DFT results

Q: What does r²SCAN+rVV10 give for Ag1 Au1 Te2 [C2/m]?
A: The electric field gradient Vzz at Au is -22.8 ×10²¹ V/m², the gold electric field gradient (EFG) asymmetry parameter is 0.11, the absolute value of eQV_zz/h at the gold nucleus is 301 MHz and the highest-frequency Au NQR line is 151 MHz.

Q: What does r²SCAN+rVV10 give for Ba4Se3 [R-3m]?
A: The Ba 5d partial density of states at the Fermi level per eV per Ba atom is 0.39 and the Se 4p partial density of states at the Fermi level per eV per Se atom is 0.020.

Q: What does DFT-r2SCAN give for Ac1 Ir1 K2 O6 [C2/m]?
A: The density of states at the Fermi level with spin-orbit coupling is 0.41 per eV per atom.

Q: What does r²SCAN+rVV10 with HSE06 band edges give for interstitial Sr in SrCa2Se3 [P-3m1] (in the growth that favours it most) (remark: further charges may be stable)?
A: The ΔHf (EF = E_VBM + Eg/2) is 1.87 eV.